Calculated properties

| Crystal | Symmetry | System | Method | Surface energy γ [J/m²] |
|---|---|---|---|---|
| HfZrO4 | Pc | (010) surface, d_slab = 15.9 Å | PBE | 1.18 |
| Pb2SSe | R-3m | (11-20) surface, d_slab = 8.6 Å | PBE | 0.23 |